Within PBEsol ΔSCF on r2SCAN geometries, the Zn(Sn)–Nb(Sn) complex in rutile SnO2 (P42/mnm) (charge -1, atom: O with 1 Nb at 1.87 Å, 1 Sn at 2.05 Å and 1 Zn at 2.32 Å, 1.9 Å from the defect) (remark: such values missed their lab check) is found to have a ΔE_B(O 1s) relative to the perfect crystal of -0.49 eV.

Ti(C2H5)I3 adsorbed on Al-terminated Al3Ti(110) was studied in rev-vdW-DF2, where its Bader net charge Q_ads equals -1.48 e, its ΔΦ_ads at an area of 1.4 nm² per adsorbate equals 0.05 eV and its highest-frequency harmonic mode of the adsorbate equals 2997 cm-1.

Within r2SCAN+rVV10, atomic Cl on the hydroxylated monoclinic HfO2(001) surface carrying 7.6 bridging OH groups per nm² (adsorbate density 0.95 nm^-2) is found to have a sum of the net atomic Bader charges over the adsorbate of -0.46 e, a shift in the local vacuum level above the surface upon adsorption of 0.18 eV and a modulus of the adsorbate's Hirshfeld-projected spin magnetic moment of 0.37 μB.

Within B2GP-PLYP-D3(BJ)//ωB97X-D3(BJ), ion-pair production in the gas phase (e + InCl(OH)2 → InCl(OH)⁺ + OH⁻ + e) (remark: not checked against measurements) is found to have a thermodynamic threshold (T = 0 K) of 9.66 eV.

a Ga vacancy with added H near the interface of amorphous SiO2 on amorphous InGaZnO4 (model 2) (2.4 Å into the amorphous InGaZnO4 from interface 1) was studied in HISS (remark: one site in one model; includes a wider rearrangement of the stack; not checked against measurements), where its energy gain on capture of a free H atom (positive if bound) without change of the charge state -2 equals 4.97 eV, its binding energy E_b referenced to an isolated H atom, positive for a bound state, for the Fermi level at the valence band maximum of amorphous InGaZnO4 equals 6.13 eV and its energy released on binding a free H atom, with the Fermi level at mid-gap of amorphous InGaZnO4 equals 4.36 eV.

Within rev-vdW-DF2, an ordered monolayer of the phosphonic acid C4H11O3P (R-PO(OH)2 → RPO3H* + ½ H2, R = butyl) on clean silver (111) surface (molecular coverage 3.47 nm⁻², 1 per periodic cell) (remark: this kind of calculation missed its lab check) is found to have a film thickness from the topmost atom of the uncoated substrate to the topmost atom of the monolayer, ignoring hydrogen of 5.8 Å.

Ag(Sn) in alpha-SnO (P4/nmm) was studied in HSE06 + a hydrogenic model with r2SCAN's band mass (remark: an unsure finite-size correction; less sure for a partly filled d or f shell; this method missed its lab check), where its (-/0) charge transition level above the VBM equals 0.11 eV and its (-/0) charge transition level below the CBM equals 0.23 eV.

Within HSE06 on r2SCAN geometries, an In atom (bonded to 6 O at 2.11 to 2.36 Å) in amorphous In-Ga-Zn oxide (In:Ga:Zn = 1:3:6) (defect-free, quenched sample 4) (remark: such values missed their lab check, which had only other elements; a learned potential made the glass) is found to have a ¹¹⁵In C_Q of 174 MHz.

Within CCSD(T)//ωB97X-D3(BJ), gaseous MnH (name: manganese monohydride) (remark: not checked against measurements) is found to have a VDE of the anion of 0.81 eV.

Within PBE0-D3(BJ)//ωB97X-D3(BJ), the gas-phase dissociative ionization e⁻ + SiH2(OtBu) → SiH2 + OtBu⁺ (rearranged) + 2 e⁻ (remark: not checked against measurements) is found to have a thermodynamic threshold (T = 0 K) of 9.71 eV.

Within r2SCAN+rVV10, the reconstructed fluorinated wurtzite ZnO(10-10) surface bearing F, after adsorption of 1.5 HF molecules per nm² (in-plane supercell area: 1.34 nm2) (remark: a rebuilt layer, which a real surface needn't reach) is found to have a valence band edge of the top half of the slab, referenced to the vacuum level of -7.39 eV and a vacuum-referenced CBM projected on the upper half of the slab of -5.45 eV.

an isolated pair of neutral I and Lu atoms (lowest electronic state found, classical scattering by the repulsive part of the potential, by centre-of-mass energy) was studied in scalar-relativistic MP2 (remark: not checked against measurements), where its transport cross section at 100 eV equals 5.85 Å² and its transport cross section at 300 eV equals 3.69 Å².

Within r2SCAN, the interfacial O interstitial in the coincidence cell of tetragonal MoSi2(110) on N-terminated WC-type TaN(0001) (1 solute per 0.71 nm², 4:9 surface unit cell match, twist angle 0.1°, TaN strain 2.8% and 2.5%) (remark: not checked against measurements; an idealized interface, with no sites tried inside the TaN; the fracture surfaces are metastable; the host has moments that may be an artifact) is found to have an E_seg,FS (interstitial site in bulk MoSi2, solute on the MoSi2 fracture surface, negative if favourable) of -4.80 eV.

Within r2SCAN+rVV10, NMe3 adsorbed on amorphous Al2O3 with 7.2 OH per nm² (0.90 intact molecules per nm²) (remark: one small patch, and a learned potential made the glass; the surface is metastable, as it has a lower form) is found to have a sum of the net atomic Bader charges over the adsorbate of 0.02 e and a shift in the local vacuum level above the surface upon adsorption of -0.57 eV.

Within r2SCAN-D4//ωB97X-D3(BJ), the gas-phase dissociative ionization e⁻ + GeCl3 → GeCl2⁺ + Cl + 2 e⁻ (remark: not checked against measurements) is found to have a thermodynamic threshold (T = 0 K) of 12.12 eV.

Within LAK with a full core hole on r2SCAN geometries, an O atom (of a hydroxyl; neighbours Ga at 1.82 Å (which has 4 O), In at 2.13 Å (6 O); H at 1.010 Å; 1.01 Å from the defect) at interstitial H (charge +1; as a hydroxyl; nearest metals Ga at 2.3 Å, Ga at 2.3 Å, Zn at 2.4 Å, Zn at 2.5 Å and In at 2.6 Å) in amorphous multicomponent oxide with In, Ga and Zn cations in a mole ratio of 2:2:1 (broadened by 1 eV, energy scale aligned to the experimental peak of ZnO) (remark: not checked against measurements; a learned potential made the glass; includes a lasting rearrangement of the glass) is found to have an oxygen K-edge photoabsorption cross section at peak 1 of 3 of 0.84 Mb, an oxygen K-edge photoabsorption cross section at peak 2 of 3 of 1.40 Mb and a peak absorption cross section σ_peak at the oxygen K edge (3rd peak out of 3) of 0.51 Mb.